First-principles data

At the HSE06 level, C on Ge's site next to P on Ge's site in diamond-cubic Ge [Fd-3m] (net spin 0 μB at charge +1 and 1 μB at charge 0) (remark: a lower electronic state was found; the pair isn't bound at some charges; one vibration describes it poorly; from an extrapolated curve; such values missed their lab check) shows a HR factor, q = 0, starting at the q = +1 geometry of 40.